formula, case, functional, remark, minimum Ir–Ir bond length [Å], length of the longest iridium–iridium bond [Å], Ir–Cr bond length to the adsorbate [Å]
uncovered (111) face of iridium, "surface Ir atom (bonded to 9 Ir, and to Cr of the adsorbate; level with the adsorbate-free surface's top heavy atom; one of 2 alike) beside reacted Cr(CO)6 (split into C4CrO4 (on Ir) and 2 × CO (on Ir)), adsorption density 0.98 nm⁻²", r2SCAN+rVV10, other products may be lower, 2.68, 2.74, 2.80